DFT results

| Crystal | System | Functional | Remark | Result |
|---|---|---|---|---|
| the aqueous cleavage of the B-N bond of B(OH)2-NHSiH3 (a cluster model of SiBN) by water (helped by H3PO4) | 3 further explicit waters, etchant at 1 mol/L, an alternative to the lowest path found, associative path | ωB97M-V/SMD//B3LYP-D4 | this method missed its lab check | Gibbs energy barrier at 25 °C (largest rise from the reactants or any minimum reached first) 61.0 kJ/mol |
| scission of the Si–N bond in a corner Si(OH)-NH moiety of the Si4(NH)6 cage, a molecular model of silicon nitride with H substituents at the remaining corners, by HF in an aqueous medium | 3 additional explicit water molecules, 1 M etchant, associative mechanism | LC-ωPBE-D3(BJ)/SMD//B3LYP-D4 | this method missed its lab check; ωB97M-V's Si-N barriers are far below those from measured etch rates | Gibbs energy barrier at 25 °C (largest rise from the reactants or any minimum reached first) 17.2 kJ/mol; log10 of the Eyring rate per bond in s⁻¹ (25 °C, 1 mol/L of etchant) 9.8 |
| aqueous cleavage of the Si-N bond of SiF3-N(SiH3)2 (a cluster model of silicon nitride) by water (helped by NH4⁺) | 3 extra explicit H2O, [etchant] = 1 M, associative alternative to the lowest pathway found | ωB97M-V/SMD//B3LYP-D4 | this method missed its lab check; ωB97M-V's Si-N barriers are far below those from measured etch rates | Gibbs energy barrier at 25 °C (largest rise from the reactants or any minimum reached first) 40.1 kJ/mol |
| aqueous-phase reaction of HF, aided by H3O⁺, with the silicon nitride model compound Si(NH2)2(OH)-NHSiH3 to break the Si–N bond | with 3 extra water molecules treated explicitly, 1 mol L⁻¹ preassembled etchant, via an associative pathway | ωB97M-V/SMD//B3LYP-D4 | this method missed its lab check; probably overstates the barrier, as another protonated group would leave first; ωB97M-V's Si-N barriers are far below those from measured etch rates | Gibbs energy barrier at 25 °C (largest rise from the reactants or any minimum reached first) 33.5 kJ/mol; log10 of the Eyring rate per bond in s⁻¹ (25 °C, 1 mol/L of preassociated etchant) 6.9 |
| the aqueous cleavage of the Si-N bond of Si(OH)3-NHCH3 (a cluster model of SiCN) by water | 3 further explicit waters, in pure water, an alternative to the lowest path found, associative path | PBE0-D3(BJ)/SMD//B3LYP-D4 | this method missed its lab check; ωB97M-V's Si-N barriers are far below those from measured etch rates | Gibbs energy barrier at 25 °C (largest rise from the reactants or any minimum reached first) 49.0 kJ/mol |
| Ge–N bond cleavage in Ge(OH)3-NHGe(OH)3 (a cluster model of an oxidized germanium nitride surface) by OH⁻ in aqueous solution | 3 additional explicit water molecules, 1 M etchant, associative mechanism | ωB97M-V/C-PCM//B3LYP-D4 | this method missed its lab check | Gibbs energy barrier at 25 °C (largest rise from the reactants or any minimum reached first) 29.2 kJ/mol; log10 of the Eyring rate per bond in s⁻¹ (25 °C, 1 mol/L of etchant) 7.7 |
| Hf-O bond breaking by H2O in the water-solvated Hf(OH)3-OHf(OH)3 cluster model of HfO2 | microsolvated by 3 additional waters, hydrolysis in pure water | PBE0-D3(BJ)/SMD//B3LYP-D4 | this method missed its lab check; the metal has fewer neighbors than in many solids, so may react far more easily than its film; the metal may hold too few waters; ωB97M-V's barriers on metals are below measured ones; forms with a further bridge, which can be much lower, were left out | Gibbs energy barrier at 25 °C (largest rise from the reactants or any minimum reached first) 59.5 kJ/mol; log10 of the Eyring rate per bond in s⁻¹ (25 °C, in pure water) 2.4 |
| aqueous Sc-N scission with OH⁻ as the etching species (Sc(OH)2(H2O)-NHSc(OH)2(H2O) cluster for ScN) | 1 M etchant, +3 explicit H2O, hydrolytic cleavage | PBE0-D3(BJ)/SMD//B3LYP-D4 | this method missed its lab check; the metal has fewer neighbors than in many solids, so may react far more easily than its film; the metal may hold too few waters; ωB97M-V's barriers on metals are below measured ones; forms with a further bridge, which can be much lower, were left out | Gibbs energy barrier at 25 °C (largest rise from the reactants or any minimum reached first) 34.9 kJ/mol; log10 of the Eyring rate per bond in s⁻¹ (25 °C, 1 mol/L of etchant) 6.7 |
| Si-Ge bond breaking by H2O in the water-solvated Si(GeH3)(OH)2-GeH3 cluster model of SiGe | pure water, 3 explicit water molecules added, direct adduct-free alternative to the lowest pathway identified | PBE0-D3(BJ)/SMD//B3LYP-D4 | this method missed its lab check; ωB97M-V's barriers for Ge and SiGe are far above those from measured etch rates | Gibbs energy barrier at 25 °C (largest rise from the reactants or any minimum reached first) 78.7 kJ/mol |
| the aqueous cleavage of the Zr-N bond of ZrF3-NHZr(OH)3 (a cluster model of the oxidised surface of a nitride of Zr) by HF with H3O⁺ | 3 further explicit waters, etchant at 1 mol/L, its parts already together, a path on which the metal first binds the new group | ωB97M-V/SMD//B3LYP-D4 | this method missed its lab check; the metal has fewer neighbors than in many solids, so may react far more easily than its film; the metal may hold too few waters; ωB97M-V's barriers on metals are below measured ones; forms with a further bridge, which can be much lower, were left out | Gibbs energy barrier at 25 °C (largest rise from the reactants or any minimum reached first) 62.9 kJ/mol; log10 of the Eyring rate per bond in s⁻¹ (25 °C, 1 mol/L of preassociated etchant) 1.8 |
| aqueous cleavage of the Ge-O bond of Ge(GeH3)3-OH (a cluster model of germanium) by F⁻ | 3 additional explicit water molecules, 1 M etchant, associative mechanism | LC-ωPBE-D3(BJ)/SMD//B3LYP-D4 | this method missed its lab check | Gibbs energy barrier at 25 °C (largest rise from the reactants or any minimum reached first) 79.9 kJ/mol; log10 of the Eyring rate per bond in s⁻¹ (25 °C, 1 mol/L of etchant) -1.2 |
| aqueous-phase Si–H scission by OH⁻ in the SiH2(SiH3)-H cluster model of Si | 3 extra explicit H2O, [etchant] = 1 M, associative alternative to the lowest pathway found | ωB97M-V/C-PCM//B3LYP-D4 | this method missed its lab check | Gibbs energy barrier at 25 °C (largest rise from the reactants or any minimum reached first) 76.2 kJ/mol |
| GeH(OH)2-SiH3 + H2O2 reaction in water (Ge–Si bond oxidation, cluster model of SiGe) | 3 addl. explicit H2O, 1 M etchant, alt. path (not lowest found), stepwise oxidation | ωB97M-V/SMD//B3LYP-D4 | this method missed its lab check; rough, as a constrained structure stands in for a saddle; ωB97M-V's barriers for Ge and SiGe are far above those from measured etch rates | Gibbs energy barrier at 25 °C (largest rise from the reactants or any minimum reached first) 91.5 kJ/mol |
| the aqueous cleavage of the Ge-H bond of GeH(SiH3)(OH)-H (a cluster model of SiGe) by OH⁻ | 3 further explicit waters, etchant at 1 mol/L, associative path | PBE0-D3(BJ)/SMD//B3LYP-D4 | this method missed its lab check; rough, as its top isn't a saddle; ωB97M-V's barriers for Ge and SiGe are far above those from measured etch rates | Gibbs energy barrier at 25 °C (largest rise from the reactants or any minimum reached first) 100.9 kJ/mol; log10 of the Eyring rate per bond in s⁻¹ (25 °C, 1 mol/L of etchant) -4.9 |
| aqueous-phase reaction of HF, aided by H3O⁺, with the silicon nitride model compound Si(NHSiH3)2(NH2)-NH2 to break the Si–N bond | with 3 extra water molecules treated explicitly, 1 mol L⁻¹ preassembled etchant, via an associative pathway | PBE0-D3(BJ)/SMD//B3LYP-D4 | this method missed its lab check; rough, as its top isn't a saddle; ωB97M-V's Si-N barriers are far below those from measured etch rates | Gibbs energy barrier at 25 °C (largest rise from the reactants or any minimum reached first) 43.3 kJ/mol; log10 of the Eyring rate per bond in s⁻¹ (25 °C, 1 mol/L of preassociated etchant) 5.2 |
| aqueous cleavage of the Si-P bond of SiH2(OH)-PH2 (a cluster model of phosphorus-doped silicon) by OH⁻ | 3 additional explicit water molecules, 1 M etchant, associative mechanism | ωB97M-V/C-PCM//B3LYP-D4 | this method missed its lab check | Gibbs energy barrier at 25 °C (largest rise from the reactants or any minimum reached first) 54.4 kJ/mol; log10 of the Eyring rate per bond in s⁻¹ (25 °C, 1 mol/L of etchant) 3.3 |
| Ge–Si bond-breaking reaction with two HF in aqueous etching of SiGe, modeled by the Ge(SiH3)(OH)2-SiH3 cluster | adduct-free direct pathway, 1 M etchant as a preformed complex, 3 added explicit waters | ωB97M-V/SMD//B3LYP-D4 | this method missed its lab check; ωB97M-V's barriers for Ge and SiGe are far above those from measured etch rates | Gibbs energy barrier at 25 °C (largest rise from the reactants or any minimum reached first) 151.7 kJ/mol; log10 of the Eyring rate per bond in s⁻¹ (25 °C, 1 mol/L of preassociated etchant) -13.8 |
| H3PO4-aided aqueous reaction of water with the SiGe model cluster SiH2(GeH3)-GeH3 that breaks the Si–Ge bond | 3 additional explicit water molecules, 1 M etchant, direct pathway without adduct formation | LC-ωPBE-D3(BJ)/SMD//B3LYP-D4 | this method missed its lab check; ωB97M-V's barriers for Ge and SiGe are far above those from measured etch rates | Gibbs energy barrier at 25 °C (largest rise from the reactants or any minimum reached first) 145.2 kJ/mol; log10 of the Eyring rate per bond in s⁻¹ (25 °C, 1 mol/L of etchant) -12.6 |
| wet-etch reaction in which aqueous OH⁻ cleaves the Si-N bond of SiH(NH2)2-NHSiH3 (a molecular model of polysilazane or H-rich nitride) | 3 extra explicit H2O, [etchant] = 1 M, associative alternative to the lowest pathway found | ωB97M-V/SMD//B3LYP-D4 | this method missed its lab check; ωB97M-V's Si-N barriers are far below those from measured etch rates | Gibbs energy barrier at 25 °C (largest rise from the reactants or any minimum reached first) 57.5 kJ/mol |
| oxidation of the Si–H bond in the SiGe cluster model SiH(GeH3)2–H by H2O2 in aqueous solution | microsolvated by 3 additional H2O, c(etchant) = 1 mol/L, oxidation in multiple steps | PBE0-D3(BJ)/SMD//B3LYP-D4 | this method missed its lab check | Gibbs energy barrier at 25 °C (largest rise from the reactants or any minimum reached first) 131.4 kJ/mol; log10 of the Eyring rate per bond in s⁻¹ (25 °C, 1 mol/L of etchant) -10.2 |
| aqueous etch step in which HF and H3O⁺ together break the Si-O bond of the Zr-silicate cluster Si(OH)3-OZr(OH)3 | with 3 extra water molecules treated explicitly, 1 mol L⁻¹ preassembled etchant, via an associative pathway | LC-ωPBE-D3(BJ)/SMD//B3LYP-D4 | this method missed its lab check; the metal has fewer neighbors than in many solids, so may react far more easily than its film; the metal may hold too few waters; forms with a further bridge, which can be much lower, were left out | Gibbs energy barrier at 25 °C (largest rise from the reactants or any minimum reached first) 48.2 kJ/mol; log10 of the Eyring rate per bond in s⁻¹ (25 °C, 1 mol/L of preassociated etchant) 4.3 |
| Si-C bond breaking in the Si(CH2SiH3)(OH)2-CH2SiH3 model cluster for SiC or SiCO (etchant: HF, solvent: water) | 3 additional explicit water molecules, 1 M etchant, direct pathway without an adduct, not the lowest path found | ωB97M-V/SMD//B3LYP-D4 | this method missed its lab check; rough, as a constrained structure stands in for a saddle | Gibbs energy barrier at 25 °C (largest rise from the reactants or any minimum reached first) 165.9 kJ/mol |
| the aqueous cleavage of the Ge-Si bond of GeH(SiH3)(OH)-SiH3 (a cluster model of SiGe) by OH⁻ | 3 further explicit waters, etchant at 1 mol/L, associative path | r2SCAN-D4/SMD//B3LYP-D4 | this method missed its lab check; ωB97M-V's barriers for Ge and SiGe are far above those from measured etch rates | Gibbs energy barrier at 25 °C (largest rise from the reactants or any minimum reached first) 83.0 kJ/mol; log10 of the Eyring rate per bond in s⁻¹ (25 °C, 1 mol/L of etchant) -1.8 |
| aqueous cleavage of the Si-N bond of Si(OH)2-NH in the ring Si(OH)2NH(SiH2NH) (a cluster model of silicon nitride) by HF with H3O⁺ | with 3 extra water molecules treated explicitly, 1 mol L⁻¹ preassembled etchant, via an associative pathway | LC-ωPBE-D3(BJ)/SMD//B3LYP-D4 | this method missed its lab check; ωB97M-V's Si-N barriers are far below those from measured etch rates | Gibbs energy barrier at 25 °C (largest rise from the reactants or any minimum reached first, even off the path) 15.3 kJ/mol; log10 of the Eyring rate per bond in s⁻¹ (25 °C, 1 mol/L of preassociated etchant) 10.1 |